Crystal; Functional; Remark; Result
Cl_O defect in amorphous InGaZnO4; r²SCAN; "a learned potential made the glass; not checked against measurements; some of its traps are shallow in r2SCAN, and may ionise in a larger cell"; σ of ε(+1/-1) over sites 0.40 eV
O vacancy holding one H in amorphous In-Ga oxide (In:Ga = 3:1); HISS; "a learned potential made the glass; not checked against measurements; leaves out sites that trap nothing; some of its traps are shallow in r2SCAN, and may ionise in a larger cell"; "σ of ε(+1/-1) over sites 0.40 eV; spread (1σ) of the +1/-1 defect transition level over sites, once any downhill hop has occurred in each charge state 0.42 eV"
V_O filled by two H in amorphous In-Ga-Zn-O, In:Ga:Zn = 5:1:6; HSE06 (relaxed in HSE06); "a learned potential made the glass; not checked against measurements; the RPA puts such levels lower in energy; some of its traps are shallow in r2SCAN, and may ionise in a larger cell"; "σ of ε(+2/0) over sites 0.23 eV; spread (1σ) of the +2/0 defect transition level over sites, once any downhill hop has occurred in each charge state 0.29 eV"
a-In-Zn-O (In:Zn = 1:5) containing an O_i defect; r²SCAN; "a learned potential made the glass; not checked against measurements, and a related check on crystals missed"; "σ of ε(0/-2) over sites 0.21 eV; standard deviation across defect sites of the 0/-2 thermodynamic transition level measured from the valence band edge 0.16 eV"
nitrogen incorporated in place of oxygen in an amorphous oxide of In, Ga and Zn in the atomic ratio 5:1:3; HISS; "a learned potential made the glass; not checked against measurements, and a related check on crystals missed"; "σ of ε(+1/-1) over sites 0.32 eV; standard deviation across defect sites of the +1/-1 thermodynamic transition level measured from the valence band edge 0.28 eV"
H interstitial in amorphous In2O3; HSE06; "a learned potential made the glass; not checked against measurements; the RPA puts such levels lower in energy; some of its traps are shallow in r2SCAN, and may ionise in a larger cell"; "σ of ε(+1/-1) over sites 0.28 eV; spread (1σ) of the +1/-1 defect transition level over sites, once any downhill hop has occurred in each charge state 0.27 eV"
V_O containing one H in amorphous In_2Ga_1Zn_1O_x; HISS; "a learned potential made the glass; not checked against measurements; some of its traps are shallow in r2SCAN, and may ionise in a larger cell"; "σ of ε(+1/-1) over sites 0.32 eV; spread (1σ) of the +1/-1 defect transition level over sites, once any downhill hop has occurred in each charge state 0.27 eV"